Computed values

Task: estimate the PET-OMat-S (machine-learned potential) result for intermetallic CrAl in Fd-3m (biaxial ε<sub>∥</sub> = +3%, (110) plane).
Answer: total energy per atom referenced to zero strain 17.88 meV/atom and average of the two in-plane principal stresses (tension taken as positive) 7.067 GPa

Task: estimate the PET-MAD-S 1.6+D3(BJ) (machine-learned potential) result for Te (tellurium) in P3<sub>1</sub>21 ([11-20], [1-100] shear strain component = +1.8%).
Answer: total energy per atom referenced to zero strain 0.428 meV/atom and shear stress τ 0.178 GPa

Q: What does DFT (r2SCAN) give for Nb in Im-3m (+3.6% shear strain between [110] and [001]) (remark: doubtful: the k-mesh, or the interpolation on it, may be too coarse)?
A: The total energy per atom referenced to zero strain is 0.907 meV/atom and the shear stress τ is 0.473 GPa.

Task: estimate the DFT (LDA) result for Ge<sub>4</sub>Si<sub>7</sub>C in P3m1 (biaxial ε<sub>∥</sub> = -1.5%, (0001) plane).
Answer: total energy per atom referenced to zero strain 5.581 meV/atom and average of the two in-plane principal stresses (tension taken as positive) -3.199 GPa

Q: What does DFT (LDA) give for scandium indium nitride (Sc<sub>3</sub>InN<sub>4</sub>) in Pm-3m (biaxial ε<sub>∥</sub> = -1%, (001) plane)?
A: The total energy per atom referenced to zero strain is 3.236 meV/atom and the average of the two in-plane principal stresses (tension taken as positive) is -4.711 GPa.

Q: What does SevenNet-l3i5 (machine-learned potential) give for BiNbO4 in C2/c (+1.5% biaxial strain in the (010) plane, other dimensions held)?
A: The total energy per atom referenced to zero strain is 5.423 meV/atom and the average of the two in-plane principal stresses (tension taken as positive) is 4.052 GPa.

Q: What does PET-OMat-S (machine-learned potential) give for K2LiScBr6 in I4/m (+1.5% biaxial strain in the (001) plane, other dimensions held)?
A: The total energy per atom referenced to zero strain is 1.582 meV/atom and the average of the two in-plane principal stresses (tension taken as positive) is 0.531 GPa.

Task: estimate the rev-vdW-DF2 result for triclinic niobium trisulfide ([100], [010] shear strain component = +3%).
Answer: total energy per atom referenced to zero strain 1.712 meV/atom and shear stress τ 0.962 GPa

Task: estimate the Stillinger-Weber (force field) result for Zn6STe5 in P3m1 (-1.5% biaxial strain in the (10-10) plane).
Answer: total energy per atom referenced to zero strain 4.029 meV/atom and average of the two in-plane principal stresses (tension taken as positive) -1.653 GPa

Q: What does GFN1-xTB (tight binding) give for Ga<sub>4</sub>SbAs<sub>3</sub> in Cm (under uniaxial strain of +3% in the [001] direction, other dimensions fixed)?
A: The total energy per atom referenced to zero strain is 6.473 meV/atom and the uniaxial stress (+ tensile, − compressive) is 2.663 GPa.

Q: What does PET-MAD-S 1.6 (machine-learned potential) give for sodium silver thallium fluoride (Na<sub>2</sub>AgTlF<sub>6</sub>) in R3 (biaxial ε<sub>∥</sub> = -2%, (11-20) plane)?
A: The total energy per atom referenced to zero strain is 1.832 meV/atom and the average of the two in-plane principal stresses (tension taken as positive) is -1.019 GPa.

Q: What does DFT (r2SCAN) give for wurtzite-stannite Cu<sub>2</sub>HgGeS<sub>4</sub> (+2.25% biaxial (010) strain at constant perpendicular cell length) (remark: doubtful: two programs disagree under PBEsol)?
A: The total energy per atom referenced to zero strain is 9.943 meV/atom.

Task: estimate the PET-OMat-S (machine-learned potential) result for hafnium titanium oxide (HfTi<sub>3</sub>O<sub>8</sub>) in Cm (biaxial ε<sub>∥</sub> = +2%, (001) plane).
Answer: total energy per atom referenced to zero strain 7.401 meV/atom and average of the two in-plane principal stresses (tension taken as positive) 4.692 GPa

Task: estimate the DFT (PBEsol) result for MgC<sub>2</sub> (magnesium acetylide) in P4<sub>2</sub>/mnm (+3% biaxial (100) strain at constant perpendicular cell length).
Answer: total energy per atom referenced to zero strain 9.931 meV/atom and average of the two in-plane principal stresses (tension taken as positive) 4.292 GPa

Q: What does SevenNet-l3i5 (machine-learned potential) give for intermetallic Fe<sub>2</sub>IrRh<sub>3</sub>Pt<sub>3</sub> in Cm (biaxial ε<sub>∥</sub> = +0.5%, (010) plane) (remark: not the ground state)?
A: The total energy per atom referenced to zero strain is 0.403 meV/atom and the average of the two in-plane principal stresses (tension taken as positive) is 0.928 GPa.

Q: What does MACE-MPA-0 (machine-learned potential) give for calcium copper oxide (CaCu<sub>3</sub>O<sub>4</sub>) in Cmmm (-1% strain applied along the [010] axis)?
A: The total energy per atom referenced to zero strain is 1.060 meV/atom and the uniaxial stress (+ tensile, − compressive) is -2.758 GPa.

Q: What does PET-MAD-S 1.6 (machine-learned potential) give for vanadium selenide (V<sub>5</sub>Se<sub>4</sub>) in I4/m (biaxial ε<sub>∥</sub> = +2.25%, (001) plane)?
A: The total energy per atom referenced to zero strain is 10.22 meV/atom and the average of the two in-plane principal stresses (tension taken as positive) is 4.514 GPa.

Q: What does DFT (PBEsol) give for CuAu-ordered Ga2PAs in P-4m2 (-1% biaxial strain in the (001) plane)?
A: The total energy per atom referenced to zero strain is 1.862 meV/atom and the average of the two in-plane principal stresses (tension taken as positive) is -1.328 GPa.

Q: What does MACE-MPA-0 (machine-learned potential) give for intermetallic CoAu<sub>5</sub> in P4/mmm (biaxial ε<sub>∥</sub> = -0.75%, (001) plane)?
A: The total energy per atom referenced to zero strain is 0.460 meV/atom and the average of the two in-plane principal stresses (tension taken as positive) is -0.600 GPa.

Task: estimate the PET-MAD-S 1.6 (machine-learned potential) result for intermetallic ZrAgZn in P-62m ([0001], [1-100] shear strain component = +1.2%).
Answer: total energy per atom referenced to zero strain 0.390 meV/atom and shear stress τ 0.549 GPa

Q: What does hybrid DFT (HSE06) give for intermetallic Ta<sub>5</sub>W<sub>4</sub>Mo in P4/mmm (-3% strain applied along the [110] axis) (remark: doubtful)?
A: The total energy per atom referenced to zero strain is 8.521 meV/atom.

Task: estimate the rev-vdW-DF2 result for alpha-molybdenum trioxide in Pnma (biaxial ε<sub>∥</sub> = +1.6%, (100) plane).
Answer: total energy per atom referenced to zero strain 4.107 meV/atom and average of the two in-plane principal stresses (tension taken as positive) 3.245 GPa

Q: What does DFT (r2SCAN) give for intermetallic Co<sub>7</sub>Pt in Fm-3m (biaxial ε<sub>∥</sub> = +2%, (001) plane) (remark: doubtful)?
A: The total energy per atom referenced to zero strain is 5.226 meV/atom.

Task: estimate the GFN1-xTB (tight binding) result for Si<sub>5</sub>Ge<sub>4</sub>Sn in Imm2 (under uniaxial strain of +2.4% in the [001] direction, other dimensions fixed).
Answer: total energy per atom referenced to zero strain 4.606 meV/atom and uniaxial stress (+ tensile, − compressive) 2.559 GPa

Q: What does PET-MAD-S 1.6 (machine-learned potential) give for wurtzite indium antimonide in P6<sub>3</sub>mc ([11-20], [0001] shear strain component = +2.25%)?
A: The total energy per atom referenced to zero strain is 0.928 meV/atom and the shear stress τ is 0.369 GPa.

Q: What does DFT (r2SCAN) give for intermetallic La<sub>9</sub>Co<sub>2</sub>NiBi<sub>3</sub> in P-3m1 (under uniaxial strain of +2.4% in the [1-100] direction, other dimensions fixed)?
A: The total energy per atom referenced to zero strain is -0.292 meV/atom and the uniaxial stress (+ tensile, − compressive) is 0.544 GPa.

Task: estimate the DFT (r2SCAN) result for sodium silver thallium sulfide (Na<sub>2</sub>AgTl<sub>3</sub>S<sub>6</sub>) in C2/m (biaxial ε<sub>∥</sub> = +2.25%, (001) plane).
Answer: total energy per atom referenced to zero strain 6.768 meV/atom and average of the two in-plane principal stresses (tension taken as positive) 2.145 GPa

Q: What does r²SCAN+D3(BJ) give for ZnIn<sub>2</sub>Se<sub>4</sub> (zinc indium selenide) in R3m (biaxial ε<sub>∥</sub> = +1%, (0001) plane)?
A: The total energy per atom referenced to zero strain is 1.722 meV/atom and the average of the two in-plane principal stresses (tension taken as positive) is 1.108 GPa.

Task: estimate the DFT (r2SCAN) result for intermetallic PdAu<sub>3</sub>Sn<sub>6</sub> in P3m1 (biaxial ε<sub>∥</sub> = -1.6%, (0001) plane).
Answer: total energy per atom referenced to zero strain 4.447 meV/atom and average of the two in-plane principal stresses (tension taken as positive) -1.853 GPa

Q: What does MACE-MPA-0 (machine-learned potential) give for HgInAs in C2/m (-1.2% uniaxial strain along [001]) (remark: doubtful)?
A: The total energy per atom referenced to zero strain is 0.275 meV/atom and the uniaxial stress (+ tensile, − compressive) is -0.282 GPa.

Q: What does SevenNet-0 (machine-learned potential) give for VTe in Cmcm (+2.4% uniaxial strain along [100], other dimensions held) (remark: doubtful: it relaxed to a cell whose proportions differ from the given one's by over 8%)?
A: The total energy per atom referenced to zero strain is 4.103 meV/atom and the uniaxial stress (+ tensile, − compressive) is 2.494 GPa.

Task: estimate the mBEEF result for PdSe<sub>2</sub> (palladium diselenide) in Pa-3 ([110], [001] shear strain component = +5.4%).
Answer: total energy per atom referenced to zero strain 5.094 meV/atom and shear stress τ 1.405 GPa